| Compound | Theory | Segregation energy from the bulk [eV] | Shift of the electron barrier [eV] |
|---|---|---|---|
| In substituting for Si in plane 2 (site 4, 4 Si neighbors) at the a-Ti0.50Si0.50/Si interface, sample 24 | HSE06 + spin-orbit coupling | -0.807 | 0.415 |
| amorphous Ti0.50(Si,Ge)0.50 contact to Si0.5Ge0.5 with Ge replaced by Ga at film site 3 (neighbouring atoms 4 Ti, 2 Ge and 1 Si, sample 4) | r²SCAN (unrelaxed) | -0.347 | 0.0361 |